1. MnSn(BO3)2 (R-3), ion: Cu, by: interstitial, directions: 1: a learned potential (on structures that it relaxed and DFT didn't) copper interstitial migration energy along the most favorable pathway (machine-learning potential) 0.161 eV
2. Bi2Au4O5 (Pnna), ion: Cu, by: interstitial, directions: 1: a learned potential (on structures that it relaxed and DFT didn't) copper interstitial migration energy along the most favorable pathway (machine-learning potential) 0.956 eV